compound  symmetry  system  theory  remark  result  observed
rocksalt silver bromide  Fm-3m  +1% (111) biaxial strain  DFT (r2SCAN)  -  calculated min. direct gap 3.091 eV  unstrained AgBr (phase not stated): smallest direct gap = 4.44 eV (4.2 K, exciton peak plus binding energy, optical absorption)
CsBa2PBr2  P-6m2  -  SevenNet-l3i5 (machine-learned potential)  -  mean atomic volume 41.5 Å³/atom  -
InGaAl2N4  P1  -  HSE06@PBE  -  calculated VBM–CBM gap 2.85 eV  -
HfTi2N3  P-3m1  -  vdW-DF-cx  -  DOS within ~0.2 eV of E_F 0.341 states/eV per atom  -
LaPt2B  P6_222  +4.5% (0001) biaxial strain  DFT (PBE)  -  lattice strain Δd/d_0 of the (0001) planes -6.247 %  -
Ca4RuMnO8  P4/mmm  -  PBE+U  -  max. atomic spin moment m_s 3.300 μB  -
AlB3N4  Imm2  under 1.5 GPa  GFN1-xTB (tight binding)  doubtful  hole effective mass (harmonic mean over directions) 1.340 m_0  -
Ti8C5  R-3m  +1% biaxial strain in the (11-20) plane  PET-OMat-S (machine-learned potential)  -  mean atomic volume 12.6 Å³/atom  -
Ga6P5As  P3m1  -1% (0001) biaxial strain  HSE06@PBE  -  calculated min. direct gap 1.827 eV  -
cubic perovskite cesium cadmium fluoride  Pm-3m  -  WC  -  average electron effective mass 0.39 m_0  -
CdNi2Br6  -  free-standing 2D crystal, +2% in-plane uniaxial strain perpendicular to the shortest lattice vector  DFT-LDA  -  magnetization M 0.44 μB/atom  -
titanium monosilicide  Cmmm  Cmmm starting structure  SCAN  -  DOS within ~0.2 eV of E_F 0.501 states/eV per atom  -
Cs2HfI6  Fm-3m  -  DFT-LDA  -  formation energy per atom -1.62 eV atom⁻¹  -
L12 Ni3Mn  Pm-3m  +1% biaxial strain in the (111) plane  MEAM (force field)  -  strain energy per atom 2.205 meV/atom; average of the two in-plane principal stresses (tension taken as positive) 3.053 GPa  -
ordered Nb0.5Ta0.5C  P4/mmm  -  LAK  -  formation energy per atom -0.65 eV atom⁻¹  -
BaBSiH  P3m1  -  PET-OMat-S (machine-learned potential)  -  elastic stiffness coefficient c44 68.90 GPa; Poisson's ratio (Voigt–Reuss–Hill average) 0.140; longitudinal wave speed c_L in a polycrystal 5.387 km/s; isotropic aggregate V_S 3.484 km/s; Debye temperature Θ_D from the average sound velocity 449.2 K  -